crystal; case; theory; remark; result
the gas-phase reaction HfCpCl3 + Si(OH)2(OSiH3)2 → Hf(OSi(OH)(OSiH3)2)Cl3 + CpH; "second reactant: a molecular model of a geminal silanol; surface modeled: silica"; PW6B95-D3(BJ)//ωB97X-D3(BJ); "not checked against measurements; the new group bends back onto the metal, which a surface may not allow"; ΔrH(298 K) 6.0 kJ/mol
unsupported (-111) nanosheet comprising 5 cationic layers of m-HfO2 (P21/c); 44 Å² surface cell, 1 NH3 added to each of the top and bottom faces; r2SCAN+rVV10; not checked against measurements; "expansion (+) or contraction (−) of the 1–2 cation layer spacing relative to bulk (numbering starts at the outermost layer, both faces averaged) 0.3 %; expansion (+) or contraction (−) of the 2–3 cation layer spacing relative to bulk (numbering starts at the outermost layer, both faces averaged) 0.0 %"
2H-WSe2; Ge incorporated on the Se sublattice (GeSe); r2SCAN+rVV10; this charge state isn't settled; "nearest-neighbor Ge-W distance (charge state 0) 2.46 Å; distance of the Ge atom from the lattice site, charge 0 0.24 Å"
a stack of WSe2, MoSe2 and WSe2 (bottom to top) in AbA BcB CbC stacking; sites lettered from the bottom, anions in capitals, strained to a common lattice; rev-vdW-DF2; not checked against measurements; "valence-band maximum (VBM) vs. vacuum above the slab -5.209 eV; CBM energy referenced to the top-surface vacuum level -4.123 eV"
gas-phase reaction InMe2(CH2Ph) → InMe2 + CH2Ph; -; a collision-limit estimate on ωB97M-V//PBE0-D3(BJ); not checked against measurements; "upper-bound log10 k(p→∞) at 200 °C, with k in s⁻¹ -5.0; upper-bound log10 k(p→∞) at 300 °C, with k in s⁻¹ -0.7; upper-bound log10 k(p→∞) at 400 °C, with k in s⁻¹ 2.4"
amorphous Al2O3 with 7.2 OH per nm²; "surface Al atom (bonded to 5 O, and to O of the adsorbate; 1.9 Å below the adsorbate-free surface's top heavy atom) beside intact adsorbed tBuCOOH, coverage 0.90 per nm²"; PBEsol ΔSCF on r2SCAN+rVV10 geometries; "one small patch, and a learned potential made the glass; the surface is metastable, as it has a lower form; its calibration, in a metal, may not carry over"; Al 2p3/2 core-level binding energy (CLBE, from the surface's pre-adsorption vacuum level, aligned to one measured peak) 79.71 eV
reaction Ru(CH2CHCH2)(CH2CCH2)(cod)* → Ru(CH2CHCH2)(cod)* + CH2CCH2* on Ru(0001); cod: 1,5-cyclooctadiene; rev-vdW-DF2; the barrier may be far too high, as the path may not begin at the reactant's lowest pose; "TS Ru···C distance (bond cleavage) 3.10 Å; ν‡ (magnitude of the imaginary frequency, fixed slab) 26 1/cm; net charge on the adsorbate at the saddle point (Bader partitioning) -0.83 e; ZPE difference between transition state and initial state 0.05 eV"
dried non-crystalline SiO2 featuring exposed, strained Si sites and free OH groups at an areal density of 1.4 nm⁻²; "reaction C4H9S* → C4H8 + SH* at a full inhibitor layer of butanethiol (bound by BuSH → C4H9S* + H*; 0.7 per nm²), A = 1.45 nm² per cell"; transition-state theory on ωB97M-V//r2SCAN+rVV10; "r2SCAN+rVV10 missed its lab check on layers' densities and losses; one patch of a glass that a learned potential made; the slab has a lower form"; "Arrhenius parameter Ea for the forward rate constant at 250 °C 2.48 eV; common logarithm of the forward-reaction rate coefficient in s⁻¹ at 250 °C -9.5; log10(k_−1/s⁻¹) for the reverse step at 250 °C -4.1; base-10 logarithm of the product desorption rate constant in s⁻¹ at 250 °C 12.9"